formula & case & method & remark & quadrupole coupling C_Q of ²H [MHz] & field-gradient asymmetry η \\
\hline
InGaZnO4 (amorphous) & H atom (of a hydroxyl; nearest O at 0.987 and 1.88 Å; its O has Zn at 2.04 Å (which has 4 O), Zn at 2.09 Å (5 O), In at 2.15 Å (6 O)) at interstitial H (charge +1; as a hydroxyl; nearest metals Zn at 2.4 Å, Zn at 2.5 Å, Zn at 2.6 Å, In at 2.7 Å and Zn at 2.9 Å) & r²SCAN & such values missed their lab check, which had only other elements; a learned potential made the glass; includes a lasting rearrangement of the glass & 0.226 & 0.03 \\